DFT results

compound, space group, functional, Li quadrupolar coupling constant C_Q (absolute value) [MHz], highest-frequency Li NQR line [MHz], Br-site V_zz [×10²¹ V/m²], Br quadrupolar asymmetry parameter η_Q, Br quadrupolar coupling constant C_Q (absolute value) [MHz], highest-frequency Br NQR line [MHz]
Li2CsBr2Cl, Cmcm, r2SCAN+rVV10, 0.059, 0.031, -2.87, 0.53, 21.4, 11.2